HSE06 gives hole transport in triclinic ordered Sb2Se0.75S2.25 (P-1) a maximum power factor divided by relaxation time at 300 K of 8.2 ×10¹⁰ W/(m K² s), a maximum power factor divided by relaxation time at 600 K of 18 ×10¹⁰ W/(m K² s) and a maximum power factor divided by relaxation time at 900 K of 23 ×10¹⁰ W/(m K² s).